Calculated properties

| Compound | Theory | Remark | Energy cost of moving from the fcc to the hcp hollow [eV] |
|---|---|---|---|
| a single Pd adatom on Ru(0001) | r²SCAN+rVV10 | the program warned about an electronic state | -0.102 |